DFT results

When the reaction H2O2* → 2 OH* on Mo(110) precovered with 4.5 N(CH3)2 per nm² (1.12 nm² cell) is calculated with optB88-vdW//rev-vdW-DF2 (remark: not checked against measurements), the surface reaction energy ΔE, each adsorbate in its own cell is -5.16 eV.

We ran LAK on r²SCAN geometries on Te-substituted AlN (P63mc, N-site dopant fraction 1.39%, dopant density 6.7×10²⁰ cm⁻³) (neutral dopant array, unrelaxed cell (undoped r2SCAN lattice), site symmetry m, SOC off) (remark: not checked against measurements) and found that its theoretical mean energy of the lowest majority-spin impurity band in the gap above the valence band edge is 0.68 eV, its theoretical bottom of the lowest majority-spin dopant-induced band in the gap, with respect to the VBM is 0.47 eV, its theoretical top of the lowest majority-spin impurity band in the gap above the valence band edge is 0.90 eV, its occupancy f of the lowest majority-spin impurity band (IB) in the gap is 100 %, its tellurium share of the lowest majority-spin impurity-derived band in the band gap is 39 % and its localisation on the atoms neighbouring Te of the lowest majority-spin in-gap impurity band is 7 %.

When a defect pair of a strontium-on-lanthanum substitution and a hafnium-on-aluminum substitution in rhombohedral AlLaO3 (charge-state-specific ground-state geometry) is calculated with HSEsol (remark: rough, as the host's stress is far from linear; the supercell may bias an open shell's anisotropy; not checked against measurements), the P_min (q = +2, EF at VBM), lowest principal value of the elastic dipole tensor Pij (P > 0 for expansion) is 16.9 eV, the intermediate principal component of the defect elastic dipole in charge state +2, Fermi energy at the valence-band maximum, positive for a defect that expands the host is 21.7 eV and the maximum eigenvalue of the elastic dipole tensor Pij for q = +2 and EF = E_VBM (positive = expansive) is 28.9 eV.

We ran HSE on V_O+S near the SiO2/4H-SiC polar-face interfaces (0.7 Å deep in amorphous SiO2 measured from interface 2, SiO2 on the (000-1) C face of 4H-SiC) (remark: one site in one model; the defect moves or rebonds away from this site; not checked against measurements) and found that its binding energy with respect to atomic S (positive = exothermic binding), q = -2 → -2 is 2.66 eV.

We ran r²SCAN+rVV10 on monoclinic (P21/c) Hf0.5Zr0.5O2 with Ba on 6.25% of the cation sites and compensating vacancies on 3.12% of the O sites (clamped to the polar phase's (001) plane at -2% biaxial strain, in its own lowest orientation, one quasi-random Hf15Zr15Ba2O62 cell) (remark: not checked against measurements) and found that its relative energy (polar Pca2_1 film = 0) is -7.7 meV per formula unit.

We ran PBEsol on r²SCAN geometries on dissolved Sn in Mo2C [Pbcn] (rich limits set by the pure elements or spontaneous vacancies, ignoring other compounds) (remark: the same calculation in r2SCAN missed its lab check; this route is in doubt) and found that its Mo-rich equilibrium activation enthalpy of diffusion via V_Mo, with its most stable site as the zero of energy is 5.43 eV and its Q (V_Mo mechanism, equilibrium, C-rich, from the most stable site) is 5.13 eV.

When the substitutionally Ge-doped Σ5 (310)[001] symmetric tilt GB in fcc Cu (GB doped with 1 Ge per 0.20 nm², tension along z (GB normal) at 0 K, εxx = εyy = 0, 40-site bicrystal, min. width 3.6 Å, inter-GB distance 12 Å, εzz referred to the undoped bicrystal length, σzz > 0 for tension) is calculated with RPBE (remark: not fully relaxed), the normal stress at 14.25% strain is 7.0 GPa and the normal stress at 15% strain is 6.0 GPa.

When an O atom (bonded to 3 In and 1 Ga; 3.68 Å from the defect) at interstitial H (charge +1; as a hydroxyl; nearest metals In at 2.5 Å, In at 2.7 Å, In at 2.9 Å, In at 3.2 Å and In at 3.3 Å) in amorphous In-Ga-O with In:Ga = 3:1 is calculated with LAK on r²SCAN geometries (remark: such values missed their lab check; a learned potential made the glass), the oxygen-17 quadrupolar coupling C_Q is -1.75 MHz.

When Hf migration by the vacancy mechanism in HfC [Fm-3m] (self-diffusion) is calculated with r²SCAN (remark: not checked against measurements; a lower path may be missing; activation energies built on it missed their lab check), the barrier to long-range 3D migration is 4.93 eV.

When an extra O atom in amorphous Ta39Al14N47 (mean over cells) is calculated with r²SCAN (remark: not checked against measurements; a most stable site has a host atom moved to another place, and a lower one may have been missed; the glass itself settled at a site, which makes this unsure; a learned potential made the glass), the zero-point correction to the solution energy at the most stable site (from triplet O2 gas) is 0.05 eV.

We ran r²SCAN ΔSCF on a defect pair of a scandium-on-zirconium substitution and a hafnium-on-zirconium substitution in m-ZrO2 (charge -1, atom: Sc with 7 O at 2.07 to 2.33 Å, part of the defect) (remark: such values missed their lab check, which had only other elements) and found that its Sc 2p XPS chemical shift vs. Sc on the Zr site (q = -1) is 0.01 eV, its initial-state component of the Sc 2p XPS chemical shift, referenced to scandium substituting for zirconium in the -1 charge state is 0.01 eV and its final-state contribution to the Sc 2p core-level shift relative to Sc on the Zr site in charge state -1 is 0.00 eV.

We ran harmonic transition-state theory on optB88-vdW//rev-vdW-DF2 on the reaction Cu(CF3C(O)CC(CF3)O)(hfac)* → Cu(hfac)* + CF3C(O)CC(CF3)O* on Al/Cu-terminated θ-CuAl2(101) (hfac: hexafluoroacetylacetonate) (remark: the same calculation in rev-vdW-DF2 missed its lab check on barriers; the surface itself rearranges) and found that its 200 °C forward rate constant, log10(k/s⁻¹) is 9.5, its 300 °C forward rate constant, log10(k/s⁻¹) is 10.1 and its 400 °C forward rate constant, log10(k/s⁻¹) is 10.5.

When F_i in a-Ga-Zn-O (Ga:Zn = 2:1) (mean over 6 sites with 1 Ga + 1 Zn around the defect's anion) is calculated with HSE (remark: a learned potential made the glass; not checked against measurements; a lower hop is often missed; one hop doesn't show how mobile it is), the smallest single-hop migration energy barrier for F at charge -1 is 0.70 eV.

We ran r²SCAN on r²SCAN+rVV10 geometries on a surface O atom (bonded to H, and to Hf of the adsorbate; 0.2 Å below the adsorbate-free surface's top heavy atom) beside reacted Hf(NMe2)4 (turned into C8H26HfN4O (with H2O from the slab, on Ge and O)) on germanium (100) surface (2×1) whose dimers each carry one hydrogen atom and one OH group, with all the groups on the same side of the row (adsorption density 0.78 nm⁻²) (remark: other products may be lower) and found that its Bader effective charge of oxygen in the ground state is -1.27 e and its Bader atomic charge q(O) in the core-hole final state, hole charge counted is -0.81 e.

When an ordered monolayer of the carboxylic acid C13H26O2 (R-COOH → RCOO* + H*, R = dodecyl, H* on a surface anion) on uncovered (110) surface of GeO2 with the rutile structure (molecules packed at 4.2 per nm², 3 to a cell) is calculated with rev-vdW-DF2 (remark: this kind of calculation missed its lab check; sensitive to the slab's thickness; such changes were mostly too negative; protons moved, so the layer isn't quite the equation's product), the ΔWF upon coating (vacuum-level offset, band bending not included) is -2.49 eV.

When an O atom (bonded to 4 In; 3.96 Å from the defect) at interstitial H (charge -1; as a hydroxyl; nearest metals Zn at 2.4 Å, In at 2.6 Å, In at 2.9 Å, In at 3.0 Å and In at 3.0 Å) in amorphous In-Zn-O with In:Zn = 5:1 is calculated with r²SCAN (remark: such values missed their lab check; a learned potential made the glass; the structure isn't a minimum in HSE06; it may ionize in a larger cell; metals trap two of the electrons, and in HSE06 such forms are almost never as stable as charge +1; includes a lasting rearrangement of the glass), the oxygen-17 quadrupolar coupling C_Q is 1.38 MHz and the asymmetry parameter η of the electric field gradient tensor is 0.69.

We ran harmonic transition-state theory on optB88-vdW//rev-vdW-DF2 on loss of one H atom from adsorbed HCHO to the surface, forming HCO* and H*, on Al-terminated Ni2Al3(10-11) (remark: the same calculation in rev-vdW-DF2 missed its lab check on barriers; the barrier may be too low, as DFT didn't follow the whole path) and found that its 200 °C forward rate constant, log10(k/s⁻¹) is 5.4, its 300 °C forward rate constant, log10(k/s⁻¹) is 6.8, its 400 °C forward rate constant, log10(k/s⁻¹) is 7.7, its log10 of the reverse rate coefficient in s⁻¹ per surface site at 300 °C, for unit coverages of the reacting species is 2.9 and its log10 γ at 300 °C, γ = reaction probability per gas-surface collision is 0.0.

When CH3 adsorbed on Al-terminated RuAl(100) precovered with 1.9 chd per nm² (1.61 nm² cell, chd: 1,3-cyclohexadiene) is calculated with rev-vdW-DF2, the net Bader charge of the adsorbate is -0.79 e, the work function shift upon adsorption is 0.15 eV and the harmonic ν_max of the adsorbate is 2962 cm-1.

We ran rev-vdW-DF2 on Ru(acac)2(CO)2 adsorbed on Ru(0001) precovered with 5.0 CH3 per nm² (1.59 nm² cell, acac: acetylacetonate) (remark: this method missed its lab check on clean surfaces) and found that its binding energy to the surface (negative if bound) is -1.53 eV and its adsorption energy difference from the bare surface (positive if weaker) is 1.35 eV.

When Ga on In's site beside a vacancy of Se in free-standing monolayer InSe is calculated with r²SCAN+rVV10 (remark: such values missed their lab check), the (0/-) acceptor level above the valence band is 1.91 eV, the (0/-) acceptor level below the conduction band is 0.16 eV, the defect level ε(0/-1) with respect to the vacuum level is -4.36 eV, the (-/2-) double acceptor level above the valence band is 2.63 eV, the (-/2-) double acceptor level below the conduction band is -0.55 eV and the defect level ε(-1/-2) with respect to the vacuum level is -3.64 eV.

When ZrO2:(Sr,W) in the polar Pca2₁ phase, on 6.25% and 6.25% of cation sites respectively (0 GPa, one Zr28Sr2W2O64 quasirandom supercell, spatially uniform +P to −P switching, cross-plane oxygen motion through Pbcm) is calculated with r²SCAN (remark: the same calculation in r2SCAN+rVV10 missed its lab check; real films switch at far lower fields), the homogeneous-switching coercive field from the path's steepest slope, forward is 14.7 MV/cm and the backward-switching intrinsic Ec, from the steepest gradient of the energy–polarization path is 14.1 MV/cm.

We ran RPBE//rev-vdW-DF2 on the reaction PH3* → PH2* + H* on Al/Cu-terminated η2-CuAl(001) (axes b < c < a) and found that its forward activation barrier from the adsorbed reactant is 0.58 eV and its Ea,app (from the gas-phase reactant) is 0.31 eV.

When an O atom (bonded to 1 In, 1 Ga and 2 Zn; to 1 In, 1 Ga and 1 Zn without the defect; 3.20 Å from the defect) at an O vacancy holding one H (charge -1; as H on metal; the missing O was bonded to 1 In, 1 Ga and 2 Zn; nearest metals Ga at 1.9 Å, Zn at 2.1 Å, In at 2.4 Å, Zn at 2.6 Å and In at 3.3 Å) in amorphous In-Ga-Zn-O (In:Ga:Zn = 1:1:4) is calculated with r²SCAN (remark: such values missed their lab check; a learned potential made the glass; it may ionize in a larger cell; metals trap two of the electrons, and in HSE06 such forms are almost never as stable as charge +1; the sign means little, as η is near 1), the oxygen-17 quadrupolar coupling C_Q is -3.25 MHz and the asymmetry parameter η of the electric field gradient tensor is 0.96.

When SiH3Cl(ads) → SiH3(ads) + Cl(ads) on Si-terminated IrSi(011), axes b < a < c, at an F precoverage of 5.1 nm⁻² (periodic surface cell of 1.57 square nanometres) is calculated with r²SCAN+rVV10//rev-vdW-DF2 (remark: the same calculation in rev-vdW-DF2 missed its lab check on clean surfaces' barriers; it may split as it lands), the forward activation barrier from the adsorbed reactant is 1.66 eV.

When a copper-on-zinc substitution in zinc-blende ZnS [F-43m] (spin-polarized, total moment 1 μB at charge state 0 and 0 μB at charge state -1) is calculated with HSE (remark: such barriers missed their lab check, and real ones can be far lower), the Eb (Marcus), hole capture, q = -1 is 0.58 eV.

When a defect pair of interstitial hydrogen and a titanium-on-magnesium substitution in rock-salt MgO (charge 0, spin 1/2, about Cs symmetry, nucleus: H with 1 Ti at 1.62 Å and 3 Mg at 1.84 to 1.88 Å, part of the defect, 1.62 Å from the atom with the most spin) is calculated with r²SCAN on HSE06 geometries, the isotropic hyperfine constant a of the ¹H nucleus is -66.7 MHz, the axial component b of the ¹H hyperfine tensor (with A∥ = a + 2b) is 14.8 MHz and the Voronoi atomic spin population ρ is 0.006 electrons.

We ran PBEsol on r²SCAN geometries on rhodium diffusing by the vacancy mechanism in AlV2C [P63/mmc] (replacing aluminum, with an aluminum-site vacancy as its partner) (remark: not checked against measurements; activation energies built on it missed their lab check) and found that its activation energy for migration within the (001) plane is 1.01 eV and its maximum saddle-point energy of the dopant-moving jumps, with the lowest dopant–vacancy pair as zero is 1.01 eV.

We ran optB86b-vdW on r²SCAN geometries on interstitial gold (Au(i)) diffusion in MoN [Pnma] (setting with b shortest and a longest) (remark: not checked against measurements; the perfect host can distort, which makes this less sure) and found that its migration barrier Em (∥ [010]) is 3.29 eV, its in-plane (100) migration barrier, upper bound is 3.58 eV, its Em (3D), upper bound is 4.33 eV, its solution energy at the highest saddle point, relative to bulk Au is 12.29 eV, its ΔE (true interstitial − most stable form, on a host atom's site) is 2.15 eV and its interstitial migration energy Em along a path that never takes a substitutional site is 1.65 eV.

We ran HSE06 ΔSCF on r²SCAN geometries on a defect pair of a scandium-on-gallium substitution and a fluorine-on-nitrogen substitution in α-GaN (charge 0, atom: F with 2 Ga at 1.92 to 2.13 Å and 1 Sc at 2.05 Å, part of the defect) (remark: such values missed their lab check, which had only other elements) and found that its F 1s XPS chemical shift vs. F on the N site (q = +2) is -1.72 eV.

We ran r²SCAN on Li_i in amorphous TeO2 (q = +1, average of the lowest-energy sites of the cells) (remark: this method missed its lab check; a learned potential made the glass) and found that its minimum interatomic distance to Li is 1.85 Å.

When a defect pair of a magnesium-on-aluminum substitution and a hafnium-on-aluminum substitution in alpha-Al2O3 [R-3c] (q = -1, S = 1/2, approximately C3 symmetry) is calculated with PBEsol on HSE06 geometries, the integrated spin density summed over all Al sites is 0.10 electrons, the integrated spin density summed over all Hf sites is 0.50 electrons, the integrated spin density summed over all Mg sites is 0.01 electrons and the integrated spin density summed over all O sites is 0.39 electrons.

We ran ωB97M-V/SMD//B3LYP-D4 on the second transition state in the aqueous cleavage of the Si-Si bond of Si(OSiH3)(SiH3)2-SiH3 (a cluster model of silicon under its native oxide) by HF2⁻ (3 further explicit waters, etchant at 1 mol/L, associative path; at this point: Si-Si breaks) and found that its Si(central)–Si(leaving) Wiberg index is 0.27, its intrinsic atomic orbital (IAO) charge on the Si center is 1.01 e and its leaving Si atom charge (IAO) is -0.19 e.